Calculated properties

compound & space group & system & functional & computed direct gap E$_g$,dir [eV] \\
\hline
GeSi$_2$O$_6$ & #5 & +2.4% uniaxial deformation along [001] & GW (G0W0 from PBEsol) & 8.002 \\